## CsPb2IF4 in P4/mmm, tetragonal
r2SCAN meta-GGA results
cell volume per atom: 24 Å³ per atom